Calculated properties

formula; space group; case; functional; theoretical band-gap energy [eV]; experimental value
AuNi₂Si; P4/mmm, No. 123; on the lattice of Ni2AuGa; r2SCAN meta-GGA; 0.00; -
InLiHf₂; P4/mmm, No. 123; -; HSE06 hybrid DFT; 0.00; -
hexagonal Ga2S3; P61; -; HSEsol; 2.85; Ga2S3 (Cc): band gap = 3.2 eV
germanium disulfide; P3₁21, No. 152; -1.5% biaxial strain in the (0001) plane; optB88-vdW; 1.59; unstrained GeS2 (amorphous): optical gap = 3.07 eV
HfNbSe3Te; P3m1; -; r2SCAN meta-GGA; 0.00; -
ScIn2AlN4; R3m; +1% biaxial strain in the (0001) plane; HSE06 hybrid DFT; 2.72; -
Co2ZnGe; Cmmm; -; HISS; 0.00; -
LiKO₂; P6₃/mmc, No. 194; -; CAM-B3LYP; 6.69; -
V₂ScLaO₈; I4̄m2, No. 119; -; DFT (PBEsol); 2.73; -
Heusler GaNi₂Nb; -; -; HSE12s; 0.00; band gap = 0 eV (Heusler, a metal, no gap)
NbSbP₂O₁₀; P4mm, No. 99; +0.8% biaxial strain in the (001) plane; DFT (PBEsol); 1.23; -
GaSnAgF₆; P312, No. 149; -3% biaxial strain in the (11-20) plane; HSE06 hybrid DFT; 4.17; -
AsCl₂Br; P1, No. 1; at 4 GPa; r²SCAN+D3(BJ); 2.06; -
RhZnScO₄; Imma, No. 74; +1.5% biaxial strain in the (100) plane; HSE06 hybrid DFT; 2.57; -
Al₂LaBaGe₂; P3̄m1, No. 164; -; WC; 0.00; -
Ni₄CoMn; Pmm2, No. 25; at 20 GPa; HSE06 hybrid DFT; 0.00; -
BaRaCaWO6; F-43m; -; HSE06 hybrid DFT; 4.27; -
SiGe; R3, No. 146; at 5 GPa; HSE06 hybrid DFT; 0.00; Si0.5Ge0.5 (alloy, amorphous): optical gap = 1.43 eV (film, hydrogenated a-Si,Ge:H, about 50 at.% Ge, magnetron sputtered, Tauc plot)
Ga₂AgCuS₂Se₂; P1, No. 1; on the lattice of CuAgIn2S2Se2; GW (G₀W₀@r²SCAN); 0.75; -
Nb₄B₂SnSb; P6̄m2, No. 187; -; HSE06 hybrid DFT; 0.00; -
wolframite-type indium vanadate; P2/c, No. 13; +3% biaxial strain in the (001) plane; PBEsol+DMFT; 2.48; -
ZnMgSeTe; I2₁2₁2₁, No. 24; at 8 GPa; HSE06 hybrid DFT; 2.58; -
Cs2TiF6; P-3m1; -; DD-r²SCANH; 10.09; -
B3AlP3As; Amm2; at 1.5 GPa; HSE12; 0.76; -